Simulation summary

RbKSe5 in Cm was studied in DFT (PBEsol), where its hole mass (harmonic mean over directions) equals 0.435 m_e. SrSb4 in P21/c was studied in PET-MAD-S 1.6 (machine-learned potential), where its volume equals 39.7 Å³/atom. Within MGGAC, PdTe2 in P-3m1 is found to have a density of states within about 0.2 eV of the Fermi level of 0.448 states/eV per atom and a mean Fermi velocity of 5.966 10⁵ m/s. Within DFT (PBEsol), RuRhP in F-43m is found to have a volume of 13.9 Å³/atom. LuInH4F2 in I4/mmm was studied in SevenNet-l3i5 (machine-learned potential), where its volume equals 17.5 Å³/atom. Within DFT (PBEsol), Y2AuMg in Fm-3m (+2% biaxial strain in the (111) plane) is found to have a density of states within about 0.2 eV of the Fermi level of 0.861 states/eV per atom, a mean Fermi velocity of 3.318 10⁵ m/s, an energy relative to the unstrained cell of 6.348 meV/atom and a mean in-plane stress, positive in tension of 2.244 GPa. Within DFT (r2SCAN), Nb2MoO8 in Cmm2 is found to have a lattice constant a of 3.778 Å, a lattice constant b of 20.61 Å, a lattice constant c of 3.957 Å, a density of 4.418 g/cm³, a mean distance to the nearest neighbour of 1.842 Å and a shortest distance from Mo to its first shell of neighbours of 1.712 Å. Within HISS, W2Ru4IrPt in P1 (remark: doubtful: it includes the strain energy of another functional's geometry) is found to have an energy relative to the Amm2 order of -3.727 meV/atom. C6H8N2O2 in P21/c was studied in HSE06+D3(BJ), where its mean electron effective mass equals 2.51 m_e. Within PBE0@PBE, Li4NCl in R-3m (+3% biaxial strain in the (10-10) plane, other dimensions held) is found to have a computed band gap of 3.54 eV. Within r2SCAN+rVV10, Ti2ZrSe5Te in P3m1 (-1.5% biaxial strain in the (0001) plane) is found to have a density of states within about 0.2 eV of the Fermi level of 0.221 states/eV per atom, an energy relative to the unstrained cell of 4.980 meV/atom and a mean in-plane stress, positive in tension of -1.976 GPa. Within DFT (r2SCAN), Hf2OCl5 in I4/mmm is found to have a density of states within about 0.2 eV of the Fermi level of 0.321 states/eV per atom. Ti3Co2Cu in P4/mmm was studied in HSEsol, where its volume equals 12.9 Å³/atom. Within PET-MAD-S 1.6+D3(BJ) (machine-learned potential), C18H10Br2N2O4 in P21/c (remark: doubtful: the cell's symmetry or starting geometry may have kept it from a lower structure; without LO-TO splitting) is found to have a highest zone-center phonon frequency of 3194 cm-1. Within DSH, C3H5AuClN in P21/m is found to have a computed band gap of 6.72 eV. Within hybrid DFT (HSE06), Ta2MoWSi2C6 in Cm (-1.2% biaxial strain in the (001) plane) is found to have a computed band gap of 0.00 eV. Ga4Sb4P5As3 in Pmm2 was studied in DFT (PBEsol), where its formation energy equals 0.02 eV/atom. Within DFT (r2SCAN), Fe5CoNi in Cm (-3% biaxial strain in the (100) plane) is found to have a net magnetic moment of 2.36 μB/atom. PtCu15 in P-6m2 was studied in PBEsol+SOC, where its density of states within about 0.4 eV of the Fermi level equals 0.358 states/eV per atom. KNdO2 in R-3m (+1.5% biaxial strain in the (10-10) plane, other dimensions held) was studied in PBEsol+SOC, where its net magnetic moment equals 0.74 μB/atom. Within hybrid DFT (HSE06), CsRbH2Cl4 in I422 (at 1.5 GPa) is found to have a computed smallest direct gap of 6.902 eV and a hole mass (harmonic mean over directions) of 1.385 m_e. A15 Ta was studied in hybrid DFT (HSE06), where its density of states within about 0.2 eV of the Fermi level equals 0.334 states/eV per atom. Within hybrid DFT (HSE06), Cs2BaSrTe2F2 in P4mm is found to have a volume of 33.3 Å³/atom. Within DFT (PBEsol), Ta3Co3Cu4 in P3m1 is found to have a density of states within about 0.2 eV of the Fermi level of 0.950 states/eV per atom, a spin polarisation near the Fermi level of -39.80 % and a largest spin moment on one atom of 1.687 μB.